r2SCAN run on Sc₂TiGaC [P4/mmm] finished: optical reflectivity R at 450 nm = 53 %, optical reflectivity R at 550 nm = 54 %, optical reflectivity R at 633 nm = 50 %, optical reflectivity R at 650 nm = 50 %
r2SCAN run on ErRu₂Ge₂ [I4/mmm] finished: optical reflectivity R at 450 nm = 41 %, optical reflectivity R at 550 nm = 43 %, optical reflectivity R at 633 nm = 47 %, optical reflectivity R at 650 nm = 47 %
r2SCAN run on CaCuZn₃ [Cmcm] finished: optical reflectivity R at 450 nm = 64 %, optical reflectivity R at 550 nm = 62 %, optical reflectivity R at 633 nm = 67 %, optical reflectivity R at 650 nm = 68 %
r2SCAN run on Sc4Ru2PdSn [R-3m] finished: optical reflectivity R at 450 nm = 41 %, optical reflectivity R at 550 nm = 42 %, optical reflectivity R at 633 nm = 40 %, optical reflectivity R at 650 nm = 41 %
r2SCAN run on Mg₃AgIn₁₂ [P4/mmm] finished: optical reflectivity R at 450 nm = 89 %, optical reflectivity R at 550 nm = 90 %, optical reflectivity R at 633 nm = 89 %, optical reflectivity R at 650 nm = 89 %
r2SCAN run on Cu4Au4Ge [I4/mmm] finished: optical reflectivity R at 450 nm = 60 %, optical reflectivity R at 550 nm = 68 %, optical reflectivity R at 633 nm = 76 %, optical reflectivity R at 650 nm = 77 %
r2SCAN run on Y₂NiAu [P2₁/m] finished: optical reflectivity R at 450 nm = 55 %, optical reflectivity R at 550 nm = 59 %, optical reflectivity R at 633 nm = 57 %, optical reflectivity R at 650 nm = 57 %
r2SCAN run on CaIr₄Ge₆ [I4̄2m] finished: optical reflectivity R at 450 nm = 49 %, optical reflectivity R at 550 nm = 45 %, optical reflectivity R at 633 nm = 41 %, optical reflectivity R at 650 nm = 40 %
r2SCAN run on Y₂RhCu₂ [C2/m] finished: optical reflectivity R at 450 nm = 52 %, optical reflectivity R at 550 nm = 53 %, optical reflectivity R at 633 nm = 55 %, optical reflectivity R at 650 nm = 56 %
r2SCAN run on Mg₃PtGa₃Si₂ [P6̄2m] finished: optical reflectivity R at 450 nm = 60 %, optical reflectivity R at 550 nm = 58 %, optical reflectivity R at 633 nm = 62 %, optical reflectivity R at 650 nm = 61 %
r2SCAN run on MgHfB4 [P6/mmm] finished: optical reflectivity R at 450 nm = 35 %, optical reflectivity R at 550 nm = 33 %, optical reflectivity R at 633 nm = 39 %, optical reflectivity R at 650 nm = 41 %
r2SCAN run on Ca₂YZn₃ [P4/mmm] finished: optical reflectivity R at 450 nm = 51 %, optical reflectivity R at 550 nm = 50 %, optical reflectivity R at 633 nm = 51 %, optical reflectivity R at 650 nm = 51 %
r2SCAN run on LaPt₂Ga [Pnma] finished: optical reflectivity R at 450 nm = 51 %, optical reflectivity R at 550 nm = 56 %, optical reflectivity R at 633 nm = 55 %, optical reflectivity R at 650 nm = 55 %
r2SCAN run on Dy2Al3Ge4 [Cmce] finished: optical reflectivity R at 450 nm = 62 %, optical reflectivity R at 550 nm = 63 %, optical reflectivity R at 633 nm = 63 %, optical reflectivity R at 650 nm = 63 %
r2SCAN run on Ca₂InGa₂ [C2/m] finished: optical reflectivity R at 450 nm = 57 %, optical reflectivity R at 550 nm = 55 %, optical reflectivity R at 633 nm = 56 %, optical reflectivity R at 650 nm = 57 %
r2SCAN run on YRhGa₄Al [P4/mmm] finished: optical reflectivity R at 450 nm = 49 %, optical reflectivity R at 550 nm = 58 %, optical reflectivity R at 633 nm = 57 %, optical reflectivity R at 650 nm = 56 %
r2SCAN run on La₃Ru₄Ge₄ [I4̄3m] finished: optical reflectivity R at 450 nm = 49 %, optical reflectivity R at 550 nm = 48 %, optical reflectivity R at 633 nm = 51 %, optical reflectivity R at 650 nm = 50 %
r2SCAN run on C14 HfFe2 [P63/mmc] finished: optical reflectivity R at 450 nm = 54 %, optical reflectivity R at 550 nm = 60 %, optical reflectivity R at 633 nm = 59 %, optical reflectivity R at 650 nm = 59 %
r2SCAN run on Ti5Si3O [P63/mcm] finished: optical reflectivity R at 450 nm = 49 %, optical reflectivity R at 550 nm = 52 %, optical reflectivity R at 633 nm = 52 %, optical reflectivity R at 650 nm = 53 %
r2SCAN run on Ga3Al2 [P-1] finished: optical reflectivity R at 450 nm = 93 %, optical reflectivity R at 550 nm = 93 %, optical reflectivity R at 633 nm = 92 %, optical reflectivity R at 650 nm = 92 %
r2SCAN run on PdAuZn4 [C2/m] finished: optical reflectivity R at 450 nm = 61 %, optical reflectivity R at 550 nm = 73 %, optical reflectivity R at 633 nm = 78 %, optical reflectivity R at 650 nm = 79 %
r2SCAN run on Ca₂Ni₄AlGe₃ [P4̄m2] finished: optical reflectivity R at 450 nm = 48 %, optical reflectivity R at 550 nm = 57 %, optical reflectivity R at 633 nm = 58 %, optical reflectivity R at 650 nm = 59 %
r2SCAN run on CaRh₂Zn₄ [P4₂/mnm] finished: optical reflectivity R at 450 nm = 53 %, optical reflectivity R at 550 nm = 59 %, optical reflectivity R at 633 nm = 61 %, optical reflectivity R at 650 nm = 61 %
r2SCAN run on SrRhPdGe2 [P4/nmm] finished: optical reflectivity R at 450 nm = 47 %, optical reflectivity R at 550 nm = 60 %, optical reflectivity R at 633 nm = 60 %, optical reflectivity R at 650 nm = 60 %
r2SCAN run on CaAgSn₃ [Cmmm] finished: optical reflectivity R at 450 nm = 57 %, optical reflectivity R at 550 nm = 61 %, optical reflectivity R at 633 nm = 65 %, optical reflectivity R at 650 nm = 65 %
r2SCAN run on AgCo₃Pd₂Se₈ [R3m] finished: optical reflectivity R at 450 nm = 46 %, optical reflectivity R at 550 nm = 48 %, optical reflectivity R at 633 nm = 48 %, optical reflectivity R at 650 nm = 48 %
r2SCAN run on Sc₃CNS [P3̄m1] finished: optical reflectivity R at 450 nm = 28 %, optical reflectivity R at 550 nm = 33 %, optical reflectivity R at 633 nm = 29 %, optical reflectivity R at 650 nm = 30 %
r2SCAN run on CaPt₃Sn₂ [P6/mmm] finished: optical reflectivity R at 450 nm = 48 %, optical reflectivity R at 550 nm = 51 %, optical reflectivity R at 633 nm = 61 %, optical reflectivity R at 650 nm = 60 %
r2SCAN run on Ti₅O₂ [C2/c] finished: optical reflectivity R at 450 nm = 52 %, optical reflectivity R at 550 nm = 53 %, optical reflectivity R at 633 nm = 52 %, optical reflectivity R at 650 nm = 53 %
r2SCAN run on Mn₃Ni₄Zn [R3̄m] finished: optical reflectivity R at 450 nm = 41 %, optical reflectivity R at 550 nm = 46 %, optical reflectivity R at 633 nm = 53 %, optical reflectivity R at 650 nm = 53 %
r2SCAN run on Ca₂Pt₃CuSi₄ [P4̄m2] finished: optical reflectivity R at 450 nm = 47 %, optical reflectivity R at 550 nm = 60 %, optical reflectivity R at 633 nm = 67 %, optical reflectivity R at 650 nm = 68 %
r²SCAN+rVV10 run on Ba₂YS₃ [C2/m] finished: optical reflectivity R at 450 nm = 11 %, optical reflectivity R at 550 nm = 6 %, optical reflectivity R at 633 nm = 2 %, optical reflectivity R at 650 nm = 1 %